Computed values

| formula | system | theory | result |
|---|---|---|---|
| gas-phase reaction BCl3 + (CH3)3CNH2 → BCl2NHC(CH3)3 + HCl | - | ωB97X-D3(BJ) | first reactant's reacting B–Cl bond length 1.74 angstrom; B-Cl Mayer BO (reacting bond, reactant 1) 1.33; Hirshfeld charge q_B in reactant 1 0.16 e; r(H-N) for the reacting bond of reactant 2 1.02 angstrom; Mayer bond index for the H-N bond that reacts in the second reactant 0.99 |
| gaseous BCl2(iPr-amd) | name: dichloro(N,N'-diisopropylacetamidinato)borane | ωB97X-D3(BJ) | center–ligand internuclear distance R(B–Cl) 1.826 angstrom; center–ligand internuclear distance R(B–N) 1.577 angstrom; θ_Cl-B-Cl 113 deg; smallest Cl–B–N valence angle 114 deg; maximum Cl–B–N valence angle 115 deg; θ_N-B-N 82 deg |